Calculations on intermetallic InSn3 (I4/mmm) with GGA-PBE yield a K_0 of 44 GPa.